Calculated properties

DFT-r2SCAN predicts that C10H10LiNO3 (space group C2) has a r2SCAN gap without the coupling of 2.29 eV.